DFT results

At the LDA level, Ca2HfNb3Ir4 in C222 (at 2 GPa) shows a computed band gap of 0.00 eV.
At the PET-OMat-S (machine-learned potential) level, WTi2Mo2C5 in R3m (remark: without LO-TO splitting) shows a maximum zone-center phonon frequency (no LO-TO splitting) of 677 cm-1.
According to r2SCAN, MoB in I41/amd (-4.5% uniaxial strain along [001], other dimensions held) has a DOS within ~0.2 eV of EF of 0.300 states/eV per atom, an energy relative to the unstrained structure of 42.34 meV/atom and a uniaxial stress (tension positive) of -31.10 GPa.
According to PBEsol, GaAl4B3As8 in Cm (on the lattice of GaAl4B3P8) has a computed lowest direct bandgap of 0.402 eV.
At the vdW-DF-C09 level, C12Cl8N4S2 in C2/m, monoclinic (pressure: 2 GPa) (remark: doubtful: the gap is so narrow that the bands may be crossed or inverted) shows a computed band gap of 0.06 eV.
At the LDA level, an atomically thin sheet of InSbSnTe4 shows a computed lowest direct bandgap of 0.644 eV.
According to SevenNet-0 (machine-learned potential), LiYbRhSb in F-43m (remark: without LO-TO splitting) has a maximum zone-center phonon frequency (no LO-TO splitting) of 304 cm-1.
At the HSE06 level, O4Rb4Ru in C2/m, monoclinic shows a formation energy per atom of -1.22 eV atom⁻¹.
According to PBEsol+DMFT, FeNb2S6 in Cc, monoclinic has a largest lasting magnetic moment of any d shell in the paramagnetic regime of 0.652 Bohr magnetons, a maximum short-time (τ = 0) d-shell moment of 1.819 Bohr magnetons and a quasiparticle mass enhancement of 1.565.
At the rev-vdW-DF2 level, SiBr3 (disilicon hexabromide) in R-3, rhombohedral (at the lattice parameters of SiI3) (remark: doubtful: two programs disagree under rev-vdW-DF2) shows a me* of 1.15 m0.
According to HSE06, RbIBr2 in R-3m (+2.4% uniaxial strain along [0001], other dimensions held) has a computed lowest direct bandgap of 3.191 eV, an energy relative to the unstrained structure of 1.453 meV/atom and a uniaxial stress (tension positive) of 0.354 GPa.
According to HSEsol, cadmium tin diphosphide chalcopyrite (+3% isotropic strain within the (001) plane) has a computed band gap of 0.84 eV. Measurements on unstrained CdSnP2 (chalcopyrite, I-42d) find a band gap of 1.17 eV.
According to r2SCAN, O9PbSn4 in C2, monoclinic has a hole effective mass (harmonic mean over directions) of 2.059 m0.
According to PBEsol, B2 CuTi (remark: doubtful) has a total magnetic moment per atom of 0.44 μB/atom.
At the r2SCAN+D4 level, AlLaO6P2 in R-3m, rhombohedral (pressure: 5 GPa) (remark: doubtful) shows a hole effective mass (harmonic mean over directions) of 2.836 m0.
According to PBEsol, CHg2 in Fm-3m, cubic has a computed band gap of 0.00 eV.